First-principles data

Within r2SCAN, the Ge_Al defect (next to 6 Al and 6 V) in V₂Al₃ (#83) (1 out of 18) is found to have a substitution energy of 0.38 eV.